| Formula | Symmetry | Case | Functional | Remark | Energy of substitution [eV] |
|---|---|---|---|---|---|
| NaInP | C2/m | Pb substituting for P, 1 in 12 | BLYP+D3 | doubtful: it includes the strain energy of another functional's geometry | 1.35 |